{"formula": "TiVC2", "sg": "R-3m", "case": "neutral vanadium vacancy (Vac_V), 28 atoms/cell", "xc": "DFT-PBE", "electronic DOS in a window of about ±0.4 eV centered on the Fermi energy [states/eV per atom]": 0.349}
{"formula": "WMoTe4", "sg": "P-6m2", "case": "Al substituting for Mo, 1 in 4", "xc": "DFT-PBE", "calculated largest Eg near the Fermi energy [eV]": 0.335, "calculated energy gap between occupied and unoccupied states [eV]": 0.000}
{"formula": "ordered Bi2Se2.5Te0.5", "sg": "C2/m", "case": "2D sheet, layer count 2", "xc": "HSE06@PBE", "calculated electronic band gap [eV]": 0.9}
{"formula": "ordered In0.5Ga0.5Se", "case": "2D sheet", "xc": "DFT (r2SCAN)", "calculated electronic band gap [eV]": 1.9}
{"formula": "SnSSe", "sg": "P3m1", "case": "As substitutional on S (As_S) (site 3 of 3), substituted fraction x = 1/12", "xc": "PBE+D3(BJ)", "total spin magnetic moment of the cell [Bohr magnetons]": 1, "highest spin magnetic moment among all atomic sites [Bohr magnetons]": 0.152}
{"formula": "(110)-oriented chalcopyrite CuInSe2 surface", "case": "8.3 Å slab", "xc": "PET-MAD-S 1.6+D3(BJ) (machine-learned potential)", "γ_surf [J m-2]": 0.6}
{"formula": "Cs2Se", "sg": "Pnma", "case": "(001) surface, 10.7 Å film", "xc": "DFT (r2SCAN)", "valence band maximum below the vacuum level [eV]": 2.8}
{"formula": "ordered In0.5Al0.5N", "sg": "I-42d", "case": "at a (001) biaxial strain of +1.2%, indices referred to the ordered structure's axes", "observed": "In0.5Al0.5N (alloy, wurtzite, P63mc): optical gap 2.56 eV (film, sputtered on sapphire, degenerate n-type 10^20-10^21 cm-3, Burstein-Moss shifted)", "xc": "DFT (LDA)", "calculated largest Eg near the Fermi energy [eV]": 1.361, "calculated energy gap between occupied and unoccupied states [eV]": 1.361}
{"formula": "(10-10)-oriented wurtzite AlN surface", "sg": "P6_3mc", "case": "5.4 Å slab", "observed": "bulk AlN (P63mc): band gap 6.28 eV", "xc": "PBE0@PBE", "calculated electronic band gap [eV]": 4.5}
{"formula": "ordered Sn0.25Si0.75", "sg": "P-6m2", "xc": "PW91", "remark": "doubtful", "electronic DOS in a window of about ±0.4 eV centered on the Fermi energy [states/eV per atom]": 0.089}
{"formula": "half-Heusler ZrCoSb", "sg": "F-43m", "case": "neutral Sb-on-Co antisite, 24-atom cell, from the pure elements", "xc": "DFT-PBE", "remark": "doubtful: it includes the strain energy of another functional's geometry", "defect formation enthalpy ΔHf [eV]": 8.1}
{"formula": "(001)-oriented TiCoSi surface", "sg": "Pnma", "case": "10.3 Å slab", "xc": "DFT (r2SCAN)", "calculated electronic band gap [eV]": 0.0}
{"formula": "(100)-oriented MgSn surface", "sg": "Pmmn", "case": "8.9 Å slab", "xc": "MACE-MPA-0 (machine-learned potential)", "γ_surf [J m-2]": 0.5}
{"formula": "tsumoite (BiTe)", "case": "S substitutional on Te (S_Te) (site 2 of 3), substituted fraction x = 1/18", "xc": "PBE+D3(BJ)", "unit cell dimension a [Å]": 4.405, "lattice parameter c [Å]": 23.71, "mean distance between the dopant and its 3 nearest neighbours [Å]": 2.801, "change in average atomic volume [%]": -1.050}
{"formula": "(10-11)-oriented RhRu2 surface", "sg": "P-3m1", "case": "11.0 Å slab", "xc": "DFT (LDA)", "γ_surf [J m-2]": 3.6}
{"formula": "(10-10)-oriented BaTaS3 surface", "sg": "P6_3/mmc", "case": "17.6 Å slab", "xc": "DFT-PBE", "electronic DOS in a window of about ±0.2 eV centered on the Fermi energy [states/eV per atom]": 0.297}
{"formula": "WMoSe2Te2", "sg": "P3m1", "case": "As substituting for Se (next to 3 Mo), 1 in 8", "xc": "rev-vdW-DF2", "ΔE_sub [eV]": 1.2}
{"formula": "In3Al2P2As3", "sg": "Cm", "case": "(010) surface, 6.2 Å film", "xc": "DFT (r2SCAN)", "electron affinity (EA) [eV]": 4.6}
{"formula": "TlVO3", "sg": "Pbcm", "case": "N substituting for O (site 3 of 3), 1 in 24", "xc": "DFT (LDA)", "remark": "doubtful: it includes the strain energy of another functional's geometry", "ΔE_sub [eV]": 4.6}
{"formula": "YCuAsP", "sg": "P4/nmm", "case": "Pb substitutional on As (Pb_As), doped with 12.5% lead", "xc": "DFT-PBEsol", "remark": "doubtful", "electronic DOS in a window of about ±0.4 eV centered on the Fermi energy [states/eV per atom]": 0.239}
{"formula": "In2SbAs", "sg": "P-4m2", "case": "(100) surface, 6.8 Å film", "xc": "optB88-vdW", "electron affinity (EA) [eV]": 4.4}
{"formula": "(110)-oriented IrRhNiAl3 surface", "sg": "P4mm", "case": "6.3 Å slab", "xc": "DFT-PBE", "calculated electronic band gap [eV]": 0.0}
{"formula": "ordered Ta0.5Nb0.5N", "sg": "Cm", "case": "neutral Ta vacancy (V_Ta) (3-fold site), 24 atoms/cell", "xc": "DFT (r2SCAN)", "electronic DOS in a window of about ±0.4 eV centered on the Fermi energy [states/eV per atom]": 0.251}
{"formula": "CaPd3O4", "sg": "Pm-3n", "observed": "a = 5.747 Å (NaxPt3O4 type, X-ray powder diffraction)", "xc": "DFT-PBEsol", "unit cell dimension a [Å]": 5.728}